Calculated properties

| crystal | symmetry | case | method | remark | result |
|---|---|---|---|---|---|
| otherwise H-covered 4H-SiC(0001) with bilayer steps | - | reaction Si2H6(g) → SiH3* + SiH3* (dissociative adsorption) at two neighbouring atoms of a step's edge (bare C and bare C), 2.62 nm² cell | HSE06-D3(BJ)//r²SCAN+rVV10 | not checked against measurements | ΔE_rxn from the separated reactants to the product -4.02 eV |
| isolated neutral Cu–Sb diatomic system | - | classical trajectories on the repulsive branch of the lowest potential curve found, Cu impinging on stationary Sb, laboratory impact energy | scalar-relativistic r²SCAN | not checked against measurements | nuclear stopping cross section per target atom at a projectile energy of 152 eV 298 eV Å²; nuclear stopping cross section per target atom at a projectile energy of 457 eV 580 eV Å²; nuclear stopping cross section per target atom at a projectile energy of 1522 eV 1060 eV Å²; nuclear stopping cross section per target atom at a projectile energy of 4566 eV 1680 eV Å² |
| electron-impact fragmentation of Ge(GeH3)Cl3 gas into the cation Ge(GeH3)Cl2⁺ and the atomic anion Cl⁻ | - | - | PBE0-D3(BJ)//ωB97X-D3(BJ) | not checked against measurements | thermochemical threshold Eth(0 K) 7.79 eV |
| underdense amorphous InGaZnO4 of density 4.75 g/cm³ | - | O atom (bonded to 2 Ga and 1 Zn at 1.84 to 2.00 Å), melt-quench model no. 1, without defects | LAK on r²SCAN geometries | such values missed their lab check; a learned potential made the glass | ¹⁷O NMR quadrupolar coupling parameter C_Q -4.37 MHz |
| NiSi2 | Fm-3m | Y on Ni's site | PBEsol | not checked against measurements | change in defect formation energy at -1.5% volumetric strain under hydrostatic deformation 309 meV; change in defect formation energy at +1.5% volumetric strain under hydrostatic deformation -308 meV; strain-induced change in formation energy, (001) biaxial strain of -2% 320 meV; strain-induced change in formation energy, (001) biaxial strain of +2% -145 meV; change in defect formation energy at -1% strain under uniaxial stress along [100] 45 meV; change in defect formation energy at +1% strain under uniaxial stress along [100] -25 meV |
| isolated neutral Ar–Hf diatomic system | - | zero of energy at infinitely separated atoms, lowest electronic state obtained | scalar-relativistic Hartree-Fock | not checked against measurements; lacks spin-orbit coupling, which matters here | interaction energy at a separation of 1.6 Å 16.85 eV; interaction energy at a separation of 1.8 Å 8.513 eV; interaction energy at a separation of 2 Å 4.412 eV; interaction energy at a separation of 2.2 Å 2.426 eV; interaction energy at a separation of 2.4 Å 1.457 eV; interaction energy at a separation of 2.6 Å 0.955 eV |
| (111) face of silicon whose topmost atoms each carry a single hydrogen atom | - | C atom (in C9H24HfN3; bonded to 2 H, N and C; one of 3 alike) of the adsorbed product of the step Si-H* + Hf(NEtMe)4 → Si-Hf(NEtMe)3* + HNEtMe, at a coverage of 0.87/nm² | r²SCAN ΔSCF on r²SCAN+rVV10 geometries | its lab check passed, but had no case like this; the product may have lower forms | C 1s core-level binding energy (CLBE, from the surface's pre-adsorption vacuum level, aligned to one measured peak) 290.88 eV |
| Mo(NMe2)4 adsorbed on diamond(100)-(2×1), with one H on each dimer atom | - | not dissociated, surface concentration 0.99E14 cm-2 | rev-vdW-DF2//r²SCAN+rVV10 | not checked against measurements | E_slab+ads − E_slab − E_ads,free -0.53 eV |
| amorphous indium gallium zinc oxide with an atomic ratio of In:Ga:Zn = 4:2:3 | - | Ga atom (bonded to 4 O; 2.80 Å from the defect) at interstitial H (charge -1; as H on metal; nearest metals In at 1.9 Å, Ga at 2.0 Å, Ga at 2.1 Å, Ga at 2.8 Å and Zn at 3.4 Å) | HSE06 on r²SCAN geometries | such values missed their lab check; a learned potential made the glass; usually not the lowest form at this charge | ⁷¹Ga quadrupolar coupling constant C_Q 16.8 MHz |
| SiH3Br/Mo3Si(110) (Si-terminated) | - | - | detailed balance with unit sticking on RPBE//rev-vdW-DF2 | the same calculation in rev-vdW-DF2 missed its lab check on binding energies; some starts fell apart, so it may be short-lived | log10 k_des (s⁻¹) at 200 °C 7.5; log10 k_des (s⁻¹) at 300 °C 9.1; log10 k_des (s⁻¹) at 400 °C 10.2 |
| OsAl | Pm-3m | nitrogen interstitial, at 1 bar N2, assuming no compound formation | RPBE on rescaled r²SCAN geometries | not checked against measurements | log₁₀ solubility of N (N/host atomic ratio) at 100 °C -25.6; log₁₀ solubility of N (N/host atomic ratio) at 400 °C -16.1; log₁₀ solubility of N (N/host atomic ratio) at 800 °C -11.7 |
| HfO2 | - | recoiling O atom, monoclinic baddeleyite structure, axes a < b < c, β = 99°, bonded to 3 Hf, 192-atom cell at 0 K, kicked about 3° off the line of one of its bonds, towards that neighbour, 3° from pointing at a bonded neighbour, 68° from the c axis, on a line that passes 0.1 Å from the Hf atom 2.0 Å ahead | r²SCAN molecular dynamics | the pseudopotentials are a few % off in the closest collision | maximum PKA displacement at a recoil energy of 32.6 eV 1.87 Å; maximum PKA displacement at a recoil energy of 35.7 eV 2.43 Å |
| a 6-atom Co cluster on Cu(111) | - | unreacted with the surface | r²SCAN+rVV10 | this method missed its lab check | energy of the heaped or upright form less the flat-lying form 0.25 eV |
| CoAl | Pm-3m | boron interstitial, B incorporated from B2H6 with loss of H2, at its preferred site coordinated to 2 Co and 4 Al | RPBE on rescaled r²SCAN geometries | not checked against measurements; run without spin, though r2SCAN would give the crystal moments | solution energy E_sol excluding zero-point energy 3.14 eV; solution energy including r2SCAN zero-point energy 2.85 eV |
| WF6 adsorbed on bare TiN(100) | - | coverage 0.86 per nm², intact | RPA@PBEsol//r²SCAN+rVV10 | not checked against measurements | E_slab+ads − E_slab − E_ads,free -3.31 eV |
| L12 ScRh3 | - | - | r²SCAN | not checked against measurements | resistivity–mean free path product, constant-λ approximation 7.47 ×10⁻¹⁶ Ω m² |
| GaAl7N8 | Cm | Y on Ga's site, an ordered alloy | r²SCAN | - | shortest Y–N bond length, q = +1 2.14 Å; distance of the Y atom from the lattice site, charge +1 0.17 Å; shortest Y–N bond length, q = 0 2.17 Å; distance of the Y atom from the lattice site, charge 0 0.05 Å |
| gaseous RhFCl2⁺ | - | quartet, cation of: dichlorofluororhodium | ωB97X-D3(BJ) | a ground state's spin is unsure | harmonic vibrational frequency of mode 1 of 6 (ascending order) 127 1/cm; harmonic vibrational frequency of mode 2 of 6 (ascending order) 128 1/cm; harmonic vibrational frequency of mode 3 of 6 (ascending order) 162 1/cm; harmonic vibrational frequency of mode 4 of 6 (ascending order) 464 1/cm; harmonic vibrational frequency of mode 5 of 6 (ascending order) 477 1/cm; harmonic vibrational frequency of mode 6 of 6 (ascending order) 727 1/cm |
| zinc-blende GaAs | F-43m | defect pair of oxygen substituting for arsenic and nitrogen substituting for arsenic, q = +1 | r²SCAN | such values missed their lab check; one k-point can split like atoms by about 0.3 eV | ΔEB(As 3d) relative to the perfect crystal (initial state, mean of 2 atoms 3.1 Å from the defect centre) 0.28 eV; As 3d binding energy shift relative to defect-free bulk in the initial-state approximation (single atom 3.5 Å from the defect centre) 0.42 eV; ΔEB(As 3d) relative to the perfect crystal (initial state, mean of 2 atoms 5.1 Å from the defect centre) 0.14 eV; ΔEB(As 3d) relative to the perfect crystal (initial state, mean of 2 atoms 5.4 Å from the defect centre) 0.18 eV; As 3d binding energy shift relative to defect-free bulk in the initial-state approximation (single atom 5.9 Å from the defect centre) 0.12 eV |
| bare Pnma-NiSi(010) (b < a, c) | - | reaction Ru(tmm)(CO)3 → Ru(tmm)(CO)2* + CO* (with further changes of bonds; Ru(tmm)(CO)3 = tricarbonyl(trimethylenemethane)ruthenium), 1.13 nm² supercell | RPBE//r²SCAN+rVV10 | r2SCAN+rVV10 missed its lab check on barriers; a lower, reacted state exists; the adsorbed molecule has a nearly broken bond; the slab has a lower form | transition-state energy relative to the adsorbed state 0.62 eV |
| (Mg, Ti)-codoped w-AlN with Mg on 16.7% and Ti on 16.7% of cation sites | - | (0001) epitaxial film, +3% biaxial strain, alloy modeled by one Al32Mg8Ti8N48 SQS | PBEsol | the same calculation in r2SCAN+rVV10 missed its lab check; functionals disagree widely | kt² 40.0 % |
| bare Ru(0001) | - | reaction [C5H9O2]* + HfCl4 → Cl* + [C5H9O2]HfCl3* at a full inhibitor layer of pivalic acid (bound by tBuCOOH → C5H9O2* + ½ H2; 3.8 per nm²), 1.57 nm² cell | r²SCAN+rVV10 | not checked against measurements; a product has no bond to the surface, and might desorb | reaction energy from the separated reactants to the adsorbed products -1.58 eV |
| gas-phase dissociative ionization e⁻ + IrMe(CO)2 → IrMe(CO)⁺ + CO + 2 e⁻ | - | - | r²SCAN-D4//ωB97X-D3(BJ) | not checked against measurements | thermochemical threshold Eth(0 K) 10.32 eV |
| amorphous indium gallium zinc oxide with an atomic ratio of In:Ga:Zn = 2:1:2 | - | Zn atom (bonded to 3 O; to 4 O without the defect; 2.68 Å from the defect) at interstitial H (charge -1; as a hydroxyl; nearest metals Ga at 2.5 Å, Ga at 2.6 Å, Zn at 2.7 Å, Zn at 2.7 Å and Zn at 3.0 Å) | LAK on r²SCAN geometries | such values missed their lab check; a learned potential made the glass; it may ionize in a larger cell; metals trap two of the electrons, and in HSE06 such forms are almost never as stable as charge +1; includes a lasting rearrangement of the glass | ⁶⁷Zn C_Q -9.2 MHz |
| amorphous SiO2 of low density | - | one NH3 molecule, at one cell's bottleneck, in a ring of 9 Si and 9 O atoms, centred 2.58 Å from the nearest atom of the undisturbed glass, closest contact H to O 2.24 Å, at the transition state | r²SCAN+rVV10 | the glass is a bond-switching model | molecular Bader charge 0.02 e; length of the molecule's longest bond 1.019 Å; maximum atomic displacement of the glass 0.22 Å; distortion energy of the glass matrix 0.14 eV |
| O vacancy in amorphous In–Ga–Zn–O with a cation ratio In:Ga:Zn of 3:2:1 | - | 174-atom supercell, sample 7 | HSE06 + transition-state theory with r²SCAN prefactors | a learned potential made the glass; not checked against measurements | defect diffusivity at 100 °C in charge state +2, as log10(D in cm²/s) -16.4; defect diffusivity at 200 °C in charge state +2, as log10(D in cm²/s) -13.3; defect diffusivity at 300 °C in charge state +2, as log10(D in cm²/s) -11.3; defect diffusivity at 400 °C in charge state +2, as log10(D in cm²/s) -10.0 |
| non-crystalline Si3N4 with 4.3 surface NH2 and 4.3 surface NH per square nanometer | - | reaction [C11H19O2]* + Mo(CO)6 → [C11H19O2]Mo(CO)5* + CO at a full inhibitor layer of 2,2,6,6-tetramethyl-3,5-heptanedione (enol) (bound by Hthd + NH2* → C11H19O2* + NH3; 1.7 per nm²), less one molecule per cell,, 1.16 nm² surface unit cell, gas-phase pressure of 10 Pa | transition-state theory on ωB97M-V//r²SCAN+rVV10 | not checked against measurements; its edge-sharing tetrahedra may be unusually reactive; one patch of a glass that a learned potential made; the reference layer relaxed to a lower form; the slab has a lower form; with estimated vibrations | log10 of the net turnover frequency in s⁻¹ at 150 °C, neglecting competing reactions -12.9; log10 of the net turnover frequency in s⁻¹ at 250 °C, neglecting competing reactions -10.5; log10 of the net turnover frequency in s⁻¹ at 350 °C, neglecting competing reactions -8.9 |
| Rh | Fm-3m | chlorine interstitial, preferred site, Cl with 6 Rh nearest neighbors, HCl as Cl source and H2 as by-product | RPBE on rescaled r²SCAN geometries | not checked against measurements; the small cell strains the interstitial, raising its energy | solution energy E_sol excluding zero-point energy 6.21 eV; solution energy including r2SCAN zero-point energy 6.24 eV |
| gas-phase reaction SiMe3Et → SiHMe3 + C2H4 | - | - | r²SCAN-D4//PBE0-D3(BJ) | not checked against measurements | enthalpy of activation at 298 K (one step) 360.6 kJ/mol |
| isolated neutral C–Cd diatomic system | - | zero of energy at infinitely separated atoms, lowest electronic state obtained | scalar-relativistic Hartree-Fock | not checked against measurements | interaction energy at a separation of 1 Å 47.33 eV; interaction energy at a separation of 1.1 Å 31.36 eV; interaction energy at a separation of 1.2 Å 21.08 eV; interaction energy at a separation of 1.3 Å 14.21 eV; interaction energy at a separation of 1.4 Å 9.362 eV; interaction energy at a separation of 1.5 Å 5.892 eV |
| t-Hf0.5Zr0.5O2:Sm (P42/nmc) with 6.25% Sm on the cation sublattice and 1.56% charge-compensating V_O on the O sublattice | - | zero external stress, random alloy modelled by one Hf15Zr15Sm2O63 SQS | r²SCAN+rVV10 | this method missed its lab check; the tetragonal cell is distorted, and is tetragonal only on average | total energy difference with respect to the polar Pca2_1 polymorph 14.8 meV per formula unit |
| amorphous hydrogenated carbon (a-C:H) containing 36 at.% hydrogen (C96H54 model) | - | one triplet O2 molecule, at the migration bottleneck of one glass model, centred 1.8 Å from the nearest atom before gas insertion, tightest contact 1.86 Å from guest O to host H | r²SCAN on r²SCAN+rVV10 geometries | not checked against measurements; the glass is a bond-switching model; the search can miss sites where the gas takes an electron or reacts; another electronic state may be lower; a lower path may be missing | activation energy of permeability (peak of the lowest-barrier path across the glass, gas-phase reference) 1.07 eV; bottleneck energy of the easiest diffusion path through the glass, relative to the most stable site 1.20 eV |